Simulation summary

Q: What does r2SCAN+rVV10 give for Ba2CuHfS5 (Cmc21, orthorhombic)?
A: The electric field gradient Vzz at Cu is -4.09 ×10²¹ V/m², the ηQ(Cu) is 0.68, the modulus of the copper nuclear quadrupole coupling e²Qq/h is 21.8 MHz, the highest nuclear quadrupole resonance frequency of copper is 11.7 MHz, the electric field gradient Vzz at Hf is -14.1 ×10²¹ V/m² and the ηQ(Hf) is 0.60.

Q: What does r²SCAN give for La8Ag2C (C2/m, monoclinic)?
A: The electric field gradient Vzz at Ag is 6.36 ×10²¹ V/m², the ηQ(Ag) is 0.67, the electric field gradient Vzz at C is -0.45 ×10²¹ V/m² and the ηQ(C) is 0.63.

Q: What does r²SCAN give for CaNbO4 (P-1, triclinic)?
A: The electric field gradient Vzz at Ca is -1.74 ×10²¹ V/m², the ηQ(Ca) is 0.79, the modulus of the calcium nuclear quadrupole coupling e²Qq/h is 1.72 MHz, the highest nuclear quadrupole resonance frequency of calcium is 0.344 MHz, the electric field gradient Vzz at Nb is 6.10 ×10²¹ V/m² and the ηQ(Nb) is 0.31.

Task: estimate the r2SCAN+rVV10 result for ordered LaSb0.5As0.25P0.25 (P2/m, monoclinic).
Answer: electric field gradient Vzz at As -0.58 ×10²¹ V/m², ηQ(As) 0.36, modulus of the arsenic nuclear quadrupole coupling e²Qq/h 4.36 MHz, highest nuclear quadrupole resonance frequency of arsenic 2.23 MHz, electric field gradient Vzz at P -0.28 ×10²¹ V/m² and ηQ(P) 0.30

Task: estimate the r2SCAN+rVV10 result for C12H36Cl3CrO6S6 (R-3, rhombohedral).
Answer: electric field gradient Vzz at Cr -0.51 ×10²¹ V/m², ηQ(Cr) 0.00, modulus of the chromium nuclear quadrupole coupling e²Qq/h 1.86 MHz, highest nuclear quadrupole resonance frequency of chromium 0.928 MHz, electric field gradient Vzz at O 16.6 ×10²¹ V/m² and ηQ(O) 0.22

Q: What does r2SCAN+rVV10 give for ZrTaSe4 (C2/m, monoclinic)?
A: The electric field gradient Vzz at Zr is -4.52 ×10²¹ V/m², the ηQ(Zr) is 0.34, the modulus of the zirconium nuclear quadrupole coupling e²Qq/h is 19.2 MHz, the highest nuclear quadrupole resonance frequency of zirconium is 5.65 MHz, the electric field gradient Vzz at Ta is -14.5 ×10²¹ V/m² and the ηQ(Ta) is 0.41.

Q: What does r2SCAN+rVV10 give for In3ZrCl7 (Cm, monoclinic)?
A: The electric field gradient Vzz at Zr is -1.35 ×10²¹ V/m², the ηQ(Zr) is 0.82, the modulus of the zirconium nuclear quadrupole coupling e²Qq/h is 5.76 MHz and the highest nuclear quadrupole resonance frequency of zirconium is 1.57 MHz.

Q: What does r²SCAN give for Na2S3 (C2/c, monoclinic)?
A: The electric field gradient Vzz at Na is 0.69 ×10²¹ V/m², the ηQ(Na) is 0.15, the modulus of the sodium nuclear quadrupole coupling e²Qq/h is 1.73 MHz and the highest nuclear quadrupole resonance frequency of sodium is 0.868 MHz.

Task: estimate the r²SCAN result for AgPdP2O7 (C2).
Answer: electric field gradient Vzz at Ag -4.45 ×10²¹ V/m², ηQ(Ag) 0.32, electric field gradient Vzz at P 5.72 ×10²¹ V/m² and ηQ(P) 0.31

Q: What does r²SCAN give for NaMoO3(IO3) (P21, monoclinic)?
A: The electric field gradient Vzz at Na is 0.85 ×10²¹ V/m², the ηQ(Na) is 0.76, the modulus of the sodium nuclear quadrupole coupling e²Qq/h is 2.15 MHz, the highest nuclear quadrupole resonance frequency of sodium is 1.17 MHz, the electric field gradient Vzz at Mo is -6.55 ×10²¹ V/m² and the ηQ(Mo) is 0.80.

Task: estimate the r2SCAN+rVV10 result for CsPuSeF2 (Cmcm, orthorhombic).
Answer: electric field gradient Vzz at F 2.36 ×10²¹ V/m² and ηQ(F) 0.02

Task: estimate the r2SCAN+rVV10 result for CsLiUS3 (Cmcm, orthorhombic).
Answer: electric field gradient Vzz at Cs 7.24 ×10²¹ V/m², ηQ(Cs) 0.11, modulus of the cesium nuclear quadrupole coupling e²Qq/h 0.600 MHz, highest nuclear quadrupole resonance frequency of cesium 0.128 MHz, electric field gradient Vzz at Li 0.061 ×10²¹ V/m² and ηQ(Li) 0.69

Task: estimate the r2SCAN+U result for CoInF5 (C2/c, monoclinic).
Answer: electric field gradient Vzz at Co -9.43 ×10²¹ V/m², ηQ(Co) 0.36, modulus of the cobalt nuclear quadrupole coupling e²Qq/h 95.8 MHz, highest nuclear quadrupole resonance frequency of cobalt 20.3 MHz, electric field gradient Vzz at In -10.5 ×10²¹ V/m² and ηQ(In) 0.54

Task: estimate the r²SCAN result for Ce6Mg23P (Fm-3m).
Answer: electric field gradient Vzz at P 0.00 ×10²¹ V/m²

Task: estimate the r²SCAN result for Y5Mg4Al (P4/mmm, tetragonal).
Answer: electric field gradient Vzz at Al -1.07 ×10²¹ V/m², ηQ(Al) 0.00, modulus of the aluminum nuclear quadrupole coupling e²Qq/h 3.80 MHz and highest nuclear quadrupole resonance frequency of aluminum 1.14 MHz

Task: estimate the r²SCAN result for Cu4FeGe2S7 (C2).
Answer: electric field gradient Vzz at Fe -10.6 ×10²¹ V/m², ηQ(Fe) 0.08, electric field gradient Vzz at Ge 5.79 ×10²¹ V/m², ηQ(Ge) 0.49, modulus of the germanium nuclear quadrupole coupling e²Qq/h 27.4 MHz and highest nuclear quadrupole resonance frequency of germanium 4.48 MHz

Task: estimate the r2SCAN+rVV10 result for Tl2TiI4Cl2 (C2/m, monoclinic).
Answer: electric field gradient Vzz at Tl -3.50 ×10²¹ V/m², ηQ(Tl) 0.06, electric field gradient Vzz at Ti -6.67 ×10²¹ V/m², ηQ(Ti) 0.02, modulus of the titanium nuclear quadrupole coupling e²Qq/h 39.9 MHz and highest nuclear quadrupole resonance frequency of titanium 8.54 MHz

Task: estimate the r2SCAN+rVV10 result for MnSbS2Br (C2/m, monoclinic).
Answer: electric field gradient Vzz at Sb -20.6 ×10²¹ V/m², ηQ(Sb) 0.12, modulus of the antimony nuclear quadrupole coupling e²Qq/h 270 MHz, highest nuclear quadrupole resonance frequency of antimony 80.8 MHz, electric field gradient Vzz at Br -11.0 ×10²¹ V/m² and ηQ(Br) 0.07

Q: What does r²SCAN give for Sc2Zn3Al3 (Pmmm, orthorhombic)?
A: The electric field gradient Vzz at Sc is 0.01 ×10²¹ V/m².

Q: What does r²SCAN give for PaNiRh2 (P4/mmm, tetragonal)?
A: The electric field gradient Vzz at Ni is -3.94 ×10²¹ V/m², the ηQ(Ni) is 0.00, the modulus of the nickel nuclear quadrupole coupling e²Qq/h is 15.4 MHz, the highest nuclear quadrupole resonance frequency of nickel is 7.72 MHz, the electric field gradient Vzz at Rh is -11.6 ×10²¹ V/m² and the ηQ(Rh) is 0.15.

Task: estimate the r²SCAN result for SrGd2PtO5 (P4/mbm, tetragonal).
Answer: electric field gradient Vzz at Sr -2.05 ×10²¹ V/m², ηQ(Sr) 0.00, modulus of the strontium nuclear quadrupole coupling e²Qq/h 15.2 MHz, highest nuclear quadrupole resonance frequency of strontium 2.53 MHz, electric field gradient Vzz at Gd 8.74 ×10²¹ V/m² and ηQ(Gd) 0.42

Q: What does r2SCAN+rVV10 give for C7H13ClN2O (P-1, triclinic)?
A: The electric field gradient Vzz at O is 19.5 ×10²¹ V/m², the ηQ(O) is 0.70, the modulus of the oxygen nuclear quadrupole coupling e²Qq/h is 12.1 MHz, the highest nuclear quadrupole resonance frequency of oxygen is 3.36 MHz, the electric field gradient Vzz at Cl is -3.02 ×10²¹ V/m² and the ηQ(Cl) is 0.52.

Task: estimate the r²SCAN result for YAg2Si2 (I4/mmm).
Answer: electric field gradient Vzz at Y 2.32 ×10²¹ V/m², ηQ(Y) 0.00, electric field gradient Vzz at Ag -3.53 ×10²¹ V/m², ηQ(Ag) 0.00, electric field gradient Vzz at Si 0.55 ×10²¹ V/m² and ηQ(Si) 0.00

Task: estimate the r2SCAN+U+rVV10 result for CuSn(NH3)2(OH)6 (P-1).
Answer: electric field gradient Vzz at N -4.58 ×10²¹ V/m², ηQ(N) 0.19, modulus of the nitrogen nuclear quadrupole coupling e²Qq/h 2.26 MHz, highest nuclear quadrupole resonance frequency of nitrogen 1.81 MHz, electric field gradient Vzz at Cu -11.1 ×10²¹ V/m² and ηQ(Cu) 0.28